DFT results

formula, space group, system, theory, calculated band gap [eV], experiment
Zn2Y2Cu2As3P, Cm, +2% biaxial strain in the (001) plane, DFT-HSE06, 0.42, -
mercuric oxide, "P3221, no. 154", +0.8% uniaxial strain along [0001], rMS-RPBEl, 1.72, unstrained HgO (Pnma): band gap 2.15 eV (300 K)
FrAg4Br5, "Immm, no. 71", on the lattice of FrK4Br5, PBEsol0, 2.25, -
Zn3Al, "R-3m, no. 166", -, mBEEF, 0.00, -
BaYPt2, "P4/mmm, no. 123", on the lattice of CaYPt2, LDA+SOC, 0.00, -
Li2Nb2Se3S, "P3m1, no. 156", -, DFT-PBEsol, 0.57, -
LaInGa, "P3m1, no. 156", -, DFT-HSE06, 0.00, -
Ca2HgO3, "R-3m, no. 166", -, mBJ, 3.52, -
dihafnium nitride, "R-3m, no. 166", -, HSE12s, 0.00, -
NiAs-type titanium monoselenide, "P63/mmc, no. 194", -2% biaxial strain in the (11-20) plane, rVV10, 0.00, -
B5N3PAs, Imm2, -, r²SCAN0, 2.11, -
ordered In1.5Al0.5O3, "P-6m2, no. 187", +1.6% uniaxial strain along [11-20], DD-r²SCANH, 3.57, -